Task: estimate the HSE06-D3(BJ)//r2SCAN+rVV10 result for the reaction CCl4(g) → CCl3* + Cl* (dissociative adsorption; CCl3 goes to the As atom and Cl to the Ga atom) at the two atoms of one dimer (bare Ga and bare As) on clean c(4×4)α-reconstructed GaAs(001) surface (central dimer of the block, 1.28 nm² surface cell) (remark: not checked against measurements).
Answer: adsorption energy before reaction (negative if bound) -0.72 eV and reaction energy (from the separated reactants to the product) -2.07 eV

Task: estimate the r2SCAN result for GaP (space group F-43m) doped with Se to 1.5×10²¹ cm⁻³ (6.25% substitution of P) (neutral dopants on a regular lattice, r2SCAN cell of the dopant-free crystal, SOC off) (remark: not checked against measurements).
Answer: shift of the valence band edge on doping (aligned at the host's cores) -0.112 eV, spectral weight kept by the valence band edge 98 %, share of the valence band edge on Se 3.7 %, shift of the conduction band edge on doping (aligned at the host's cores) -0.124 eV, spectral weight kept by the conduction band edge 81 % and share of the conduction band edge on Se 5.2 %

Q: What does PBEsol ΔSCF on r2SCAN+rVV10 geometries give for a surface W atom (bonded to H and 10 W; level with the adsorbate-free surface's top heavy atom; one of 3 alike) beside the adsorbed product of the step Me* → CH2* + H* (earlier: Me is adsorbed alone) on W(110) (clean surface) (coverage 0.88 × 10¹⁴ cm⁻²) (remark: its lab check passed, but had no case like this; the product may have lower forms)?
A: The core-level W 4f7/2 binding energy (from the Fermi level, calibrated to one measured line) is 31.24 eV and the core-level W 4f7/2 binding-energy shift (relative to the substrate's own line) is -0.16 eV.

Q: What does HSE06 give for a Mo atom occupying a Sn lattice site (Mo_Sn) in rutile stannic oxide in #136 (charge 0, spin 1, about C2h symmetry, nucleus: O with 1 Mo at 2.03 Å and 2 Sn at 2.07 to 2.08 Å, 2.03 Å from the atom with the most spin, mean of 2 alike)?
A: The net p spin on the atom (in its PAW sphere) is 0.004 electrons.

Task: estimate the PBEsol ΔSCF on r2SCAN+rVV10 geometries result for a C atom (bonded to H and 2 C; one of 3 alike) of intact adsorbed pyridine on clean p(2×2)-reconstructed Si0.5Ge0.5(100) surface with asymmetric dimers (coverage 0.82 × 10¹⁴ cm⁻²) (remark: not checked against measurements; one random arrangement of the alloy; less sure, as electrons probably drifted into a level that the hole pulls down).
Answer: core-level C 1s binding-energy shift (relative to C bonded to H and 2 C in gaseous pyridine, a mean over 3 such atoms) -0.56 eV

Task: estimate the PBE0-D3(BJ) on r2SCAN+rVV10 geometries result for the reaction Ge-Se + HF → Ge-F + H-Se of one molecule with one Ge-Se bond in amorphous GeSe2 (at one 2.41 Å bond picked as typical, with the attacked Ge bonded to 4 Se, and the leaving Se to 2 Ge at an angle of 103° to the bond) (remark: not checked against measurements; a learned potential made the glass; includes a lasting rearrangement of the glass).
Answer: energy of the molecule beside the bond before it reacts (relative to the free gas and the empty glass) -0.20 eV

Q: What does r2SCAN on HSE06 geometries give for the Cl–vacancy complex (Cl_O–V_O) in monoclinic zirconium oxide in #14 (charge +2, spin 1/2, on the O site with 3 Zr at a mean 2.09 Å and the O site with 3 Zr at a mean 2.09 Å, about C1 symmetry, nucleus: Zr with 5 O at 2.02 to 2.14 Å and 1 Cl at 2.43 Å, 3.61 Å from the atom with the most spin) (remark: hardly checked against measurements for such a metal; the orbital term is left out, and may be large; the isotropic part lacks core polarization; in a test radical the isotropic part was over 25% off the all-electron value)?
A: The axial ⁹¹Zr hyperfine coupling b (A∥ = a + 2b) is -6.40 MHz.

Task: estimate the LAK on r2SCAN geometries result for a Ga atom (bonded to 4 O at 1.82 to 1.89 Å) (the 2nd highest in coupling of 3 such) in amorphous indium gallium zinc oxide with an atomic ratio of In:Ga:Zn = 1:2:1 (quenched sample no. 6, free of defects) (remark: such values missed their lab check; a learned potential made the glass).
Answer: quadrupole coupling C_Q of ⁷¹Ga 13.7 MHz

Task: estimate the PBE0-D3(BJ)/SMD//B3LYP-D4 with no outer waters result for the aqueous conversion of [Pb(H2PO4)2(H2O)3] (roughly square pyramidal, singlet, ligand bound by 2 phosphoryl O, protonated at phosphoryl O ×4) to [Pb(H2PO4)2(H2O)2] (seesaw, singlet, ligand bound by 2 phosphoryl O, protonated at phosphoryl O ×4) (balanced by liquid water; ligand, in any protonation state: phosphate) (remark: not checked against measurements).
Answer: standard Gibbs energy change at 25 °C -13.2 kJ/mol

Task: estimate the PBE0-D3(BJ)/SMD//B3LYP-D4 result for the cleavage of the Si–O bond by HF in water for the Si(GeH3)3-OH cluster model of SiGe (associative attack at 1 molar etchant, with 3 more water molecules included explicitly) (remark: this method missed its lab check).
Answer: Gibbs energy barrier at 25 °C (largest rise from the reactants or any minimum reached first) 63.6 kJ/mol and log10 of the Eyring rate per bond in s⁻¹ (25 °C, 1 mol/L of etchant) 1.6

Task: estimate the BEEF-vdW on rev-vdW-DF2 geometries result for an ordered monolayer of the amine C4H11N (R-NH2 → RNH2*, R = butyl) on bare Ni(111) (4.81 molecules per nm², 1 per cell) (remark: this kind of calculation missed its lab check; such changes were mostly too negative).
Answer: change in work function on coating -3.06 eV

Task: estimate the DD-r2SCAN result for Os on Ti's site in tetragonal SrTiO3 in I4/mcm (net spin 2 μB at charge 0 and 1 μB at charge -1) (remark: depends on the cell's size; may include a distortion of the host itself; such values missed their lab check).
Answer: vertical photoionization energy (electron release from charge -1) 1.36 eV and vertical emission energy if radiative (hole capture at charge -1) 2.39 eV

Task: estimate the TASK on r2SCAN geometries result for InP (F-43m) at a substitutional Sc doping level of 3.1×10²⁰ cm⁻³ (In-site dopant fraction x = 1.56%) (periodic dopant array, charge state q = 0, cell fixed to the undoped r2SCAN+rVV10 lattice, no SOC) (remark: not checked against measurements).
Answer: mean energy of the lowest Sc d level in the conduction band (above the valence band edge) 2.52 eV, bottom of the lowest Sc d level in the conduction band (above the valence band edge) 2.41 eV, top of the lowest Sc d level in the conduction band (above the valence band edge) 2.67 eV, filling of the lowest Sc d level in the conduction band 0.0 % and share on Sc of the lowest Sc d level in the conduction band 61 %

Task: estimate the HSE06-D3//r2SCAN+rVV10 result for iPrOH adsorbed on bare wurtzite ZnO(10-10) (0.75 intact molecules per nm²).
Answer: adsorption energy (negative if bound) -1.57 eV

Task: estimate the r2SCAN+rVV10//rev-vdW-DF2 result for NH2NH adsorbed on the MeCp-precovered Rh(211) surface (1.7 MeCp/nm²) (simulation cell of 1.78 nm² in the surface plane) (remark: the same calculation in rev-vdW-DF2 missed its lab check on clean surfaces; the layer has a lower arrangement that the search missed; the clean surface was searched harder than the layer; the slab's lower magnetic state isn't used; the clean surface's cell may differ in width).
Answer: change in adsorption energy from the clean surface (positive if weaker) 0.30 eV

Q: What does ωB97M-V//ωB97X-D3(BJ) give for the product-side complex of the gas-phase silylation V(N(CH3)2)4 + SiH4 = V(N(CH3)2)3(SiH3) + HN(CH3)2 (S = 1/2) (remark: not checked against measurements)?
A: The enthalpy at 298 K relative to the separated reactants is 49.0 kJ/mol.

Task: estimate the HSE06 on r2SCAN geometries result for an O atom (bonded to 2 Ga and 2 Zn; to 2 Ga and 1 Zn without the defect; 2.80 Å from the defect) at an O vacancy with one H 3.8 Å away (charge -1; as H on metal; the missing O was bonded to 1 In, 1 Ga and 2 Zn; the metals nearest to the vacant site are Zn at 1.6 Å, In at 1.6 Å, Zn at 2.1 Å, Zn at 2.4 Å and Ga at 2.9 Å) in amorphous In-Ga-Zn oxide (In:Ga:Zn = 1:1:4) (remark: such values missed their lab check; a learned potential made the glass; it may ionize in a larger cell; metals trap two of the electrons, and in HSE06 such forms are almost never as stable as charge +1).
Answer: quadrupole coupling C_Q of ¹⁷O 3.39 MHz

Q: What does ωB97M-V/SMD//B3LYP-D4 give for aqueous-phase Si–F hydrolysis of Si(OH)3-F by H2O (pure water, 4 explicit water molecules added, via the associative pathway) (remark: this method missed its lab check)?
A: The Gibbs energy of the reactant complex relative to the separated reactants (25 °C) is 9.6 kJ/mol, the Gibbs energy of the first transition state relative to the separated reactants (Si-O forms, 25 °C) is 38.6 kJ/mol, the Gibbs energy of the first intermediate relative to the separated reactants (adduct, 25 °C) is 30.7 kJ/mol, the Gibbs energy of the second intermediate relative to the separated reactants (adduct, 25 °C) is 48.6 kJ/mol, the Gibbs energy of the third transition state relative to the separated reactants (Si-F breaks, 25 °C) is 73.6 kJ/mol and the Gibbs energy of the product complex relative to the separated reactants (25 °C) is 29.8 kJ/mol.

Task: estimate the rev-vdW-DF2 result for NHMe2/Re(0001) (bare surface) (0.95 intact molecules per nm²).
Answer: shortest bond from adsorbate N to surface Re 2.31 Å

Q: What does r2SCAN give for an In atom (bonded to 5 O; 3.20 Å from the defect) at an O vacancy with one H 2.2 Å away (charge -1; as H on metal; the missing O was bonded to 1 In, 1 Ga and 1 Zn; the metals nearest to the vacant site are In at 1.6 Å, Ga at 1.7 Å, Zn at 2.5 Å, Zn at 2.7 Å and Ga at 3.7 Å) in InGaZnO4 (amorphous) (remark: not checked against measurements; a learned potential made the glass; metals trap two of the electrons, and in HSE06 such forms are almost never as stable as charge +1; without the cell's charged background, about 0.2 eV higher per unit of positive charge; with the core hole its sign may differ)?
A: The initial-state In 1s binding-energy shift (relative to its element's mean in the defect-free film) is -0.08 eV and the initial-state In 1s binding-energy shift (relative to the same atom without the defect) is -0.48 eV.

Task: estimate the HSE06 (partly with r2SCAN force constants) + T-matrix and Boltzmann transport result for a Ca atom occupying a C lattice site (Ca_C) in β-silicon carbide (Ca relaxes away from the ideal site, net defect charge +2, phonon scattering by carriers not included) (remark: the same calculation in r2SCAN missed its lab check on dopants that give free carriers; the defect's scattering is probably a little low; may not be converged in the phonon mesh; rough, as it's largely extrapolated to long waves; from a small supercell, whose images affect the defect strongly).
Answer: lattice thermal conductivity at 300 K (1e21 defects/cm³) 70.9 W/(m K)

Task: estimate the LC-ωPBE-D3(BJ)/SMD//B3LYP-D4 result for Si–Si bond cleavage in the silicon cluster model SiH(OH)2-SiH3 by HF and H3O⁺ in aqueous solution (associative mechanism, 3 additional explicit waters, preformed etchant complex at 1 mol/L) (remark: this method missed its lab check; the change with temperature is unreliable).
Answer: log10 of the Eyring rate per bond in s⁻¹ (80 °C, 1 mol/L of preassociated etchant) -6.5

Q: What does r2SCAN give for the vacancy–H complex (V_N–H_i) in β-silicon nitride in #176 (3-coordinate N site, mean N–Si bond length 1.73 Å, spin-only moments 0 μB (charge 0) and 1 μB (charge -1), charge -1 in a higher-lying local minimum) (remark: one charge is never the lowest (negative U); this method missed its lab check)?
A: The transition level above valence band (0/-1) is 4.15 eV and the transition level below conduction band (0/-1) is 0.84 eV.

Task: estimate the optB86b-vdW on r2SCAN geometries result for a Sn atom occupying a Ru lattice site (Sn_Ru) in RuTi in #221 (remark: not checked against measurements).
Answer: solution energy (against bulk Sn and bulk Ru) 1.98 eV

Task: estimate the PBEsol result for w-AlN with 6.25% Zr and 2.08% compensating vacancies on the cation sublattice (0% biaxially strained (0001) film, disorder represented by a single Al44Zr3N48 SQS, concerted polarization flip through the flat-layered hexagonal structure) (remark: not checked against measurements).
Answer: switching barrier 292.4 meV per formula unit, energy of the reversed state relative to the start, with the dopants left in place 0.2 meV per formula unit and spontaneous polarization (half the charge switched along c) 124.2 μC/cm²

Task: estimate the rev-vdW-DF2 result for the reaction RhCl(CO)2* + H* → Rh(CO)2* + HCl* on Si-terminated MnP-type RhSi(011) (axes b < a < c) precovered with 12.6 H per nm² (simulation cell of 1.58 nm² in the surface plane).
Answer: Rh-Cl distance in the transition state (breaking bond) 3.61 Å, Cl-H distance in the transition state (forming bond) 1.59 Å, magnitude of the transition state's imaginary frequency (rigid slab) 392 cm-1, net Bader charge on the adsorbate in the transition state -0.41 e and zero-point correction to the forward barrier -0.10 eV

Task: estimate the DD-RSH-CAM result for an As atom occupying a Cd lattice site (As_Cd) in zinc-blende cadmium telluride (remark: a lower state may be missing; a further charge may be stable).
Answer: highest stable charge 1 e and lowest stable charge -1 e

Q: What does rev-vdW-DF2//r2SCAN+rVV10 give for the removal of one surface atom as PF3(g) on initially clean InP(110) after adsorption of 20.4 F atoms per nm² (lateral cell area of 1.47 nm²) (remark: not checked against measurements; a rebuilt layer, which a real surface needn't reach; an upper bound)?
A: The removal energy (at the easiest site found, with any ligands taken from the surface) is 0.20 eV.

Task: estimate the RPBE//rev-vdW-DF2 result for SiH2I2 adsorbed on Ni/Si-terminated NiSi(111) precovered with 5.2 I per nm² (1.16 nm² cell) (remark: the same calculation in rev-vdW-DF2 missed its lab check on clean surfaces; it may split as it lands).
Answer: adsorption energy (negative if bound) 0.29 eV

Q: What does r2SCAN+rVV10 give for a bilayer of α-In2Se3-type In2Te3 (fourfold side up) on α-In2Se3-type In2Te3 (fourfold side down) with its upper layer shifted 1/6 of the cell's long diagonal from AbBcA AbCcA stacking (sites lettered from the bottom, anions in capitals, AbBcA BcAaB is at 1/3) (remark: not checked against measurements; a layer's own planes slip at some shifts, so it may keep its form only by symmetry)?
A: The energy relative to AbBcA BcAaB stacking is 61.42 meV per unit cell and the interlayer spacing between the facing atomic planes is 3.345 Å.

Task: estimate the harmonic transition-state theory on optB88-vdW//rev-vdW-DF2 result for the reaction Ti(N(CH3)2)2Cl2* → Ti(N(CH3)2)2Cl* + Cl* on Al-terminated Al3Ti(110) precovered with 8.6 C per nm² (simulation cell of 1.4 nm² in the surface plane) (remark: the same calculation in rev-vdW-DF2 missed its lab check on clean surfaces' barriers; the layer has a lower arrangement that the search missed; the barrier may be too high, as the path starts above the reactants' lowest state; the surface itself rearranges; counts from the reactant's rearranged layer; may include a further rebuilding of the surface; the barrier may be too low, as DFT didn't follow the whole path).
Answer: log10 of the reaction probability per collision from the gas (300 °C, if the layer doesn't block it) 0.0

Q: What does r2SCAN+rVV10 give for the band of the skeletal bend at CH bonded to two C and Ru (2 modes per cell) at the reacting site after the step Ru(chd)(CO)3 → Ru(chd)(CO)2* + CO (chd = 1,3-cyclohexadiene) on hydroxylated alpha-Al2O3 (0001) carrying 15.3 × 10¹⁴ bridging OH/cm² (lateral cell size 1.4 nm²) (remark: the product may have lower forms)?
A: The share of the named motion in the band is 47 %.